First-principles data

4H-SiC, O_i-As_Si pair, 4H polytype, charge state -1, point group Cs / DFT (r2SCAN) / mean distance from O to 3 Si neighbours (for the defect's O) 1.731 Å / net spin moment 0 μB